With PBEsol on HSE06 geometries, we obtain for a magnesium-on-silicon substitution neighboring a phosphorus-on-carbon substitution in 4H-silicon carbide (4H polytype, charge 0, spin 1/2, on the quasi-cubic site of C and the quasi-cubic site of Si, about Cs symmetry, nucleus: C with 3 Si at 1.85 to 1.88 Å and 1 Mg at 2.13 Å, with the most spin) an isotropic ¹³C hyperfine coupling constant of 28.2 MHz, a dipolar ¹³C hyperfine coupling constant T (A∥ = a_iso + 2T) of 34.6 MHz and a spin density integrated over the atom's Voronoi cell of 0.369 electrons.
With PBEsol on HSE06 geometries, we obtain for scandium at a substitutional site in C (carbon) [Fd-3m] (charge 0, spin 1/2, about Cs symmetry, nucleus: C with 4 C at 1.46 to 1.56 Å, 1.46 Å from the atom with the most spin, mean of 2 alike) an isotropic ¹³C hyperfine coupling constant of -2.24 MHz, a dipolar ¹³C hyperfine coupling constant T (A∥ = a_iso + 2T) of 1.02 MHz and a spin density integrated over the atom's Voronoi cell of 0.003 electrons.